DFT results

* rhombohedral GeSi3C3Sn(11-20) in R3m, 8.4 Å film: PBE (remark: doubtful: it includes the strain energy of another functional's geometry) surface formation energy 0.92 J/m2
* tetragonal CaBe2Ge2(1 0 0) in P4/nmm, 7.9 Å film: MACE-MPA-0 (machine-learned potential) surface formation energy 0.80 J/m2
* orthorhombic MoFe2B4(0 0 1) in Immm, 18.8 Å film: CHGNet 0.3.0 (machine-learned potential) surface formation energy 1.10 J/m2
* orthorhombic PtPd3Ni2Si3(0 1 0) in Amm2, 21.1 Å film: SevenNet-l3i5 (machine-learned potential) surface formation energy 1.55 J/m2
* Ag2PdSn in P21/m, (010) surface, 4.7 Å film: PBEsol surface formation energy 0.91 J/m2
* rhombohedral perovskite lanthanum aluminium oxide(11-20), 10.7 Å film: MACE-MPA-0 (machine-learned potential) surface formation energy 1.14 J/m2
* β-Sn in I41/amd, (101) surface, 11.3 Å film: MACE-MPA-0 (machine-learned potential) surface formation energy 0.36 J/m2 [measured: Sn (I41/amd): mean surface energy = 0.685 J/m² (in Sn vapour, wire stretching)]
* monoclinic AlBP2(1 0 0) in C2/m, 5.9 Å film: PET-MAD-S 1.6 (machine-learned potential) surface formation energy 0.69 J/m2
* tetragonal tungsten hemiboride(1 0 1) in I4/mcm, 9.0 Å film: PET-MAD-S 1.6 (machine-learned potential) surface formation energy 3.53 J/m2
* α′-Ag3In(1 1 1) in Pm-3m, 7.3 Å film: PW91 (remark: doubtful: it includes the strain energy of another functional's geometry) surface formation energy 0.59 J/m2
* BaThTe4 in C2/m, (110) surface, 11.4 Å film: PBEsol surface formation energy 0.60 J/m2
* orthorhombic caesium peroxide(0 1 0) in Immm, 12.7 Å film: CHGNet 0.3.0 (machine-learned potential) surface formation energy 0.04 J/m2
* tetragonal TaVRu2(1 1 0) in P4/mmm, 6.2 Å film: r2SCAN surface formation energy 2.85 J/m2
* orthorhombic tantalum digermanide(0 0 1) in Fddd, 8.9 Å film: PBE (remark: doubtful: it includes the strain energy of another functional's geometry) surface formation energy 1.51 J/m2
* CaF2-type cobalt disilicide(1 1 1), 12.4 Å film: LDA (remark: doubtful: it includes the strain energy of another functional's geometry) surface formation energy 1.73 J/m2
* Ca3BN3 in P4/mmm, (110) surface, 7.6 Å film: PET-OMat-S (machine-learned potential) surface formation energy 0.58 J/m2
* orthorhombic ZrPtSi(0 1 0) in Pnma, 7.8 Å film: PBE surface formation energy 2.25 J/m2
* B20 PtAl(1 1 0), 3.4 Å film: r2SCAN (remark: doubtful: it includes the strain energy of another functional's geometry) surface formation energy 1.74 J/m2
* pseudobrookite magnesium dititanate(0 0 1), 10.1 Å film: RPBE (remark: doubtful: it includes the strain energy of another functional's geometry) surface formation energy 0.93 J/m2
* tetragonal Sr2HfZrO6(1 0 0) in I4/m, 5.7 Å film: PBEsol surface formation energy 1.13 J/m2
* cubic copper(0 0 1) in Fm-3m, 5.4 Å film: r2SCAN (remark: doubtful: it includes the strain energy of another functional's geometry) surface formation energy 1.72 J/m2 [measured: Cu (Fm-3m): mean surface energy = 1.65 J/m² (solid-vapor)]
* orthorhombic In3Ga2As4Sb(1 0 0) in Imm2, 4.2 Å film: PBE surface formation energy 0.38 J/m2
* orthorhombic Zr4CN(0 1 0) in Cmmm, 3.8 Å film: PET-MAD-S 1.6 (machine-learned potential) surface formation energy 2.08 J/m2
* monoclinic Ru2GaP(1 0 0) in P2_1, 14.1 Å film: PET-MAD-S 1.6+D3(BJ) (machine-learned potential) surface formation energy 2.65 J/m2